Calculated properties

transition-state theory with Eckart tunneling on PBE0-D3(BJ)//ωB97X-D3(BJ) gives oxygen atom transfer between Co(CO)3 and N2O to give CoO(CO)3 and N2 in the gas phase (remark: the same calculation in ωB97M-V missed its lab check on rates; spin-contaminated; needs a change of spin, so may be far slower) a log10 k$_∞$ (cm³ molec⁻¹ s⁻¹, doublet PES, T = 100 °C) of -26.1, a log10 k$_∞$ (cm³ molec⁻¹ s⁻¹, doublet PES, T = 200 °C) of -23.2, a log10 k$_∞$ (cm³ molec⁻¹ s⁻¹, doublet PES, T = 300 °C) of -21.3 and a log10 k$_∞$ (cm³ molec⁻¹ s⁻¹, doublet PES, T = 400 °C) of -20.0.
transition-state theory with Eckart tunneling on CCSD(T)//ωB97X-D3(BJ) gives the gas-phase reaction CoCp(CO) + SiH3OH → CoH(OSiH3)Cp(CO) (second reactant: a molecular model of a lone silanol, in its smallest model; surface modeled: silica) (remark: not checked against measurements; needs a change of spin, so may be far slower; its basis overbinds saddles with such heavy atoms, so the barrier is probably too low) a log10 of the high-pressure-limit rate constant (cm³ molecule⁻¹ s⁻¹) for the singlet pathway at 100 °C of -20.2, a log10 of the high-pressure-limit rate constant (cm³ molecule⁻¹ s⁻¹) for the singlet pathway at 200 °C of -19.3, a log10 of the high-pressure-limit rate constant (cm³ molecule⁻¹ s⁻¹) for the singlet pathway at 300 °C of -18.7 and a log10 of the high-pressure-limit rate constant (cm³ molecule⁻¹ s⁻¹) for the singlet pathway at 400 °C of -18.2.
transition-state theory with Eckart tunneling on r²SCAN-D4//ωB97X-D3(BJ) gives the gas-phase protolysis TaF5 + HN(CH3)2 → Ta(N(CH3)2)F4 + HF (remark: the same calculation in ωB97M-V missed its lab check on rates; the pair may be trapped as a complex) a log₁₀ of the second-order rate constant (cm³ molecule⁻¹ s⁻¹) in the infinite-pressure limit at 100 °C of -19.9, a log₁₀ of the second-order rate constant (cm³ molecule⁻¹ s⁻¹) in the infinite-pressure limit at 200 °C of -18.5, a log₁₀ of the second-order rate constant (cm³ molecule⁻¹ s⁻¹) in the infinite-pressure limit at 300 °C of -17.6 and a log₁₀ of the second-order rate constant (cm³ molecule⁻¹ s⁻¹) in the infinite-pressure limit at 400 °C of -16.9.
transition-state theory with Eckart tunneling on ωB97M-V//ωB97X-D3(BJ) gives the gas-phase reaction RuCp2 + C6H5OH → Ru(OC6H5)Cp + CpH (second reactant: a molecular model of a phenolic hydroxyl; surface modeled: an oxidised carbon mask, or a resist) (remark: not checked against measurements) a log₁₀ of the second-order rate constant (cm³ molecule⁻¹ s⁻¹) in the infinite-pressure limit at 100 °C of -41.2, a log₁₀ of the second-order rate constant (cm³ molecule⁻¹ s⁻¹) in the infinite-pressure limit at 200 °C of -35.5, a log₁₀ of the second-order rate constant (cm³ molecule⁻¹ s⁻¹) in the infinite-pressure limit at 300 °C of -31.9 and a log₁₀ of the second-order rate constant (cm³ molecule⁻¹ s⁻¹) in the infinite-pressure limit at 400 °C of -29.3.
transition-state theory with Eckart tunneling on PBE0-D3(BJ)//ωB97X-D3(BJ) predicts that the oxidative addition Co(CH$_2$CHCH$_2$)(CO)$_2$(g) + H$_2$O(g) → CoH(CH$_2$CHCH$_2$)(OH)(CO)$_2$(g) (remark: the same calculation in ωB97M-V missed its lab check on rates; may be far slower at low pressure) has a log₁₀ of the second-order rate constant (cm³ molecule⁻¹ s⁻¹) in the infinite-pressure limit at 100 °C of -35.6, a log₁₀ of the second-order rate constant (cm³ molecule⁻¹ s⁻¹) in the infinite-pressure limit at 200 °C of -30.9, a log₁₀ of the second-order rate constant (cm³ molecule⁻¹ s⁻¹) in the infinite-pressure limit at 300 °C of -27.8 and a log₁₀ of the second-order rate constant (cm³ molecule⁻¹ s⁻¹) in the infinite-pressure limit at 400 °C of -25.6.
transition-state theory with Eckart tunneling on r²SCAN-D4//ωB97X-D3(BJ) gives Zn(C$_2$H$_5$)$_2$ + HI → Zn(C$_2$H$_5$)I + C$_2$H$_6$ (gas-phase protonolysis) (remark: the same calculation in ωB97M-V missed its lab check on rates) a log₁₀ of the second-order rate constant (cm³ molecule⁻¹ s⁻¹) in the infinite-pressure limit at 100 °C of -13.2, a log₁₀ of the second-order rate constant (cm³ molecule⁻¹ s⁻¹) in the infinite-pressure limit at 200 °C of -13.2, a log₁₀ of the second-order rate constant (cm³ molecule⁻¹ s⁻¹) in the infinite-pressure limit at 300 °C of -13.2 and a log₁₀ of the second-order rate constant (cm³ molecule⁻¹ s⁻¹) in the infinite-pressure limit at 400 °C of -13.2.
transition-state theory with Eckart tunneling on PBE0-D3(BJ)//ωB97X-D3(BJ) predicts that the gas-phase ligand exchange NbBr5 + Si2H6 → NbHBr4 + SiH3SiH2Br (remark: not checked against measurements) has a log₁₀ of the second-order rate constant (cm³ molecule⁻¹ s⁻¹) in the infinite-pressure limit at 100 °C of -22.2, a log₁₀ of the second-order rate constant (cm³ molecule⁻¹ s⁻¹) in the infinite-pressure limit at 200 °C of -20.6, a log₁₀ of the second-order rate constant (cm³ molecule⁻¹ s⁻¹) in the infinite-pressure limit at 300 °C of -19.6 and a log₁₀ of the second-order rate constant (cm³ molecule⁻¹ s⁻¹) in the infinite-pressure limit at 400 °C of -18.8.
transition-state theory with Eckart tunneling on PBE0-D3(BJ)//ωB97X-D3(BJ) gives gas-phase ligand exchange between SiCl(CH3)3 and AlCl3 to form SiCl2(CH3)2 and Al(CH3)Cl2 (remark: not checked against measurements) a log₁₀ of the second-order rate constant (cm³ molecule⁻¹ s⁻¹) in the infinite-pressure limit at 100 °C of -32.2, a log₁₀ of the second-order rate constant (cm³ molecule⁻¹ s⁻¹) in the infinite-pressure limit at 200 °C of -28.6, a log₁₀ of the second-order rate constant (cm³ molecule⁻¹ s⁻¹) in the infinite-pressure limit at 300 °C of -26.2 and a log₁₀ of the second-order rate constant (cm³ molecule⁻¹ s⁻¹) in the infinite-pressure limit at 400 °C of -24.6.
transition-state theory with Eckart tunneling on r²SCAN-D4//ωB97X-D3(BJ) predicts that the gas-phase ligand exchange TaF5 + SiH2Cl2 → TaClF4 + SiH2ClF (remark: not checked against measurements) has a log₁₀ of the second-order rate constant (cm³ molecule⁻¹ s⁻¹) in the infinite-pressure limit at 100 °C of -19.6, a log₁₀ of the second-order rate constant (cm³ molecule⁻¹ s⁻¹) in the infinite-pressure limit at 200 °C of -18.6, a log₁₀ of the second-order rate constant (cm³ molecule⁻¹ s⁻¹) in the infinite-pressure limit at 300 °C of -17.8 and a log₁₀ of the second-order rate constant (cm³ molecule⁻¹ s⁻¹) in the infinite-pressure limit at 400 °C of -17.3.
transition-state theory with Eckart tunneling on r²SCAN-D4//ωB97X-D3(BJ) predicts that the gas-phase reaction SiCl3(CH2CH2CH3) + SiH(OSiH3)3 → Si(OSiH3)3(SiCl2(CH2CH2CH3)) + HCl (second reactant: a molecular model of a hydride; surface modeled: silica) (remark: not checked against measurements) has a log₁₀ of the second-order rate constant (cm³ molecule⁻¹ s⁻¹) in the infinite-pressure limit at 100 °C of -46.6, a log₁₀ of the second-order rate constant (cm³ molecule⁻¹ s⁻¹) in the infinite-pressure limit at 200 °C of -40.1, a log₁₀ of the second-order rate constant (cm³ molecule⁻¹ s⁻¹) in the infinite-pressure limit at 300 °C of -35.9 and a log₁₀ of the second-order rate constant (cm³ molecule⁻¹ s⁻¹) in the infinite-pressure limit at 400 °C of -32.8.
transition-state theory with Eckart tunneling on ωB97M-V//ωB97X-D3(BJ) predicts that the gas-phase addition pathway from MoO$_2$Cl$_2$ + SiH$_4$ to MoH(O)(SiH$_3$O)Cl$_2$ (remark: not checked against measurements; may be far slower at low pressure) has a log₁₀ of the second-order rate constant (cm³ molecule⁻¹ s⁻¹) in the infinite-pressure limit at 100 °C of -26.1, a log₁₀ of the second-order rate constant (cm³ molecule⁻¹ s⁻¹) in the infinite-pressure limit at 200 °C of -23.4, a log₁₀ of the second-order rate constant (cm³ molecule⁻¹ s⁻¹) in the infinite-pressure limit at 300 °C of -21.6 and a log₁₀ of the second-order rate constant (cm³ molecule⁻¹ s⁻¹) in the infinite-pressure limit at 400 °C of -20.3.
transition-state theory with Eckart tunneling on PW6B95-D3(BJ)//ωB97X-D3(BJ) gives the gas-phase ligand exchange VOCl3 + Zn(C2H5)2 → VO(C2H5)Cl2 + Zn(C2H5)Cl (remark: not checked against measurements) a log₁₀ of the second-order rate constant (cm³ molecule⁻¹ s⁻¹) in the infinite-pressure limit at 100 °C of -16.6, a log₁₀ of the second-order rate constant (cm³ molecule⁻¹ s⁻¹) in the infinite-pressure limit at 200 °C of -16.4, a log₁₀ of the second-order rate constant (cm³ molecule⁻¹ s⁻¹) in the infinite-pressure limit at 300 °C of -16.2 and a log₁₀ of the second-order rate constant (cm³ molecule⁻¹ s⁻¹) in the infinite-pressure limit at 400 °C of -16.1.